Simulation summary

compound; space group; case; method; remark; result
sinoite (disilicon dinitride oxide); -; -3% isotropic strain within the (010) plane; PET-OMat-S (machine-learned potential); -; "energy relative to the unstrained cell 22.39 meV/atom; mean in-plane stress, positive in tension -9.665 GPa"
InGaAl3N5; #160; +2% isotropic strain within the (0001) plane; MACE-MPA-0 (machine-learned potential); -; "energy relative to the unstrained cell 11.43 meV/atom; mean in-plane stress, positive in tension 7.585 GPa"
Ba2TiTaO6; #123; -2.4% isotropic strain within the (100) plane; MACE-MPA-0 (machine-learned potential); -; "energy relative to the unstrained cell 14.82 meV/atom; mean in-plane stress, positive in tension -7.599 GPa"
Hf2SnSiO8; I-4m2; +2.4% uniaxial strain along [110], other dimensions held; PBE; doubtful; energy relative to the unstrained cell 5.214 meV/atom
InAlO3; #155; -2.25% isotropic strain within the (11-20) plane; PBE; -; "energy relative to the unstrained cell 11.64 meV/atom; mean in-plane stress, positive in tension -7.604 GPa"
Hg4ZnS5; R3m; -2.4% biaxial strain in the (10-10) plane, other dimensions held; PBE+D3; -; "energy relative to the unstrained cell 13.00 meV/atom; mean in-plane stress, positive in tension -3.681 GPa"
Zn2SeTe; #160; (0001) plane strained biaxially by -3%, remaining dimensions unchanged; Stillinger-Weber (force field); -; "energy relative to the unstrained cell 33.82 meV/atom; mean in-plane stress, positive in tension -7.871 GPa"
Hf4ZrTa5Si6; #143; +1.2% isotropic strain within the (0001) plane; PET-OMat-S (machine-learned potential); -; "energy relative to the unstrained cell 5.416 meV/atom; mean in-plane stress, positive in tension 4.049 GPa"
InGa3Te4; #156; (0001) plane strained biaxially by +1.6%, remaining dimensions unchanged; PBE+D3(BJ); -; "energy relative to the unstrained cell 3.821 meV/atom; mean in-plane stress, positive in tension 1.240 GPa"
kesterite-type CZTSe; -; +1.5% isotropic strain within the (001) plane; PBEsol; -; "energy relative to the unstrained cell 2.221 meV/atom; mean in-plane stress, positive in tension 1.044 GPa"
GaAlO3; R-3; +1.6% biaxial strain in the (0001) plane, other dimensions held; PBE; -; "energy relative to the unstrained cell 7.948 meV/atom; mean in-plane stress, positive in tension 8.200 GPa"
δ-H3AlO3; -; -1% isotropic strain within the (001) plane; MACE-MPA-0 (machine-learned potential); -; "energy relative to the unstrained cell 1.135 meV/atom; mean in-plane stress, positive in tension -2.685 GPa"
titanium orthosilicate; #3; +1.6% uniaxial strain parallel to [010]; PBEsol; -; "energy relative to the unstrained cell 0.192 meV/atom; uniaxial stress, positive in tension 0.574 GPa"
SnSiO4; Pmn21; +1.5% biaxial strain in the (100) plane; rigid-ion Morse (force field); -; "energy relative to the unstrained cell 6.369 meV/atom; mean in-plane stress, positive in tension 6.579 GPa"
Th2SbN2; I4/mmm; -3% biaxial strain in the (001) plane, other dimensions held; CHGNet 0.3.0 (machine-learned potential); -; "energy relative to the unstrained cell 22.13 meV/atom; mean in-plane stress, positive in tension -5.527 GPa"
GeSi3; P3m1; +1.6% uniaxial strain along [0001], other dimensions held; GFN1-xTB (tight binding); -; "energy relative to the unstrained cell 2.816 meV/atom; uniaxial stress, positive in tension 2.454 GPa"
ZrW2; Fd-3m; +2.25% biaxial strain in the (001) plane; EAM (force field); -; "energy relative to the unstrained cell 20.05 meV/atom; mean in-plane stress, positive in tension 7.441 GPa"
Al4Se3S; #156; +2.4% isotropic strain within the (0001) plane; MACE-MPA-0+D3(BJ) (machine-learned potential); -; "energy relative to the unstrained cell 8.668 meV/atom; mean in-plane stress, positive in tension 2.218 GPa"
TaNbAs2; Imm2; +2.4% biaxial strain in the (100) plane; r²SCAN; -; "energy relative to the unstrained cell 16.35 meV/atom; mean in-plane stress, positive in tension 6.278 GPa"
PbSn4S5; #139; +0.8% isotropic strain within the (001) plane; PBEsol; -; "energy relative to the unstrained cell 1.455 meV/atom; mean in-plane stress, positive in tension 1.251 GPa"
Fe2PtNi; Pmmm; +3% biaxial strain in the (001) plane, other dimensions held; EAM (force field); -; "energy relative to the unstrained cell 22.98 meV/atom; mean in-plane stress, positive in tension 9.652 GPa"
TaNb3As2P2; #8; (001) plane strained biaxially by +2%, remaining dimensions unchanged; r²SCAN; -; "energy relative to the unstrained cell 16.09 meV/atom; mean in-plane stress, positive in tension 7.608 GPa"
indium bismuthide; #129; +1.5% isotropic strain within the (001) plane; PET-OMAD-S (machine-learned potential); -; "energy relative to the unstrained cell 2.207 meV/atom; mean in-plane stress, positive in tension 0.833 GPa"
ZrTiO4; I-4m2; +1.5% biaxial strain in the (001) plane; WC; -; "energy relative to the unstrained cell 4.621 meV/atom; mean in-plane stress, positive in tension 3.930 GPa"
SiP2O7; P63/m; +3% biaxial strain in the (0001) plane; PBEsol; -; "energy relative to the unstrained cell 8.046 meV/atom; mean in-plane stress, positive in tension 4.067 GPa"
MnFe; #123; +0.8% uniaxial strain parallel to [001]; MEAM (force field); -; "energy relative to the unstrained cell 0.179 meV/atom; uniaxial stress, positive in tension 0.606 GPa"
InAlSb2; #8; +1.5% isotropic strain within the (010) plane; PBEsol; -; "energy relative to the unstrained cell 4.150 meV/atom; mean in-plane stress, positive in tension 1.388 GPa"
AuCu2AsSe3S; #8; -3% uniaxial strain parallel to [001]; PET-OMAD-S (machine-learned potential); -; "energy relative to the unstrained cell 1.647 meV/atom; uniaxial stress, positive in tension -0.801 GPa"
Ga2Al3P2As3; #160; under uniaxial strain of +3% in the [1-100] direction, other dimensions fixed; MACE-MPA-0+D3(BJ) (machine-learned potential); -; "energy relative to the unstrained cell 8.732 meV/atom; uniaxial stress, positive in tension 4.218 GPa"
Ga3V3N8; #6; under uniaxial strain of +3% in the [001] direction, other dimensions fixed; PBEsol; -; "energy relative to the unstrained cell 5.416 meV/atom; uniaxial stress, positive in tension 5.228 GPa"
clinoenstatite (MgSiO3); P21/c; -0.8% biaxial strain in the (010) plane; SevenNet-l3i5 (machine-learned potential); -; "energy relative to the unstrained cell 0.951 meV/atom; mean in-plane stress, positive in tension -1.776 GPa"
ScGaO3; R3c; +2% biaxial strain in the (0001) plane; PBEsol; -; "energy relative to the unstrained cell 9.981 meV/atom; mean in-plane stress, positive in tension 7.431 GPa"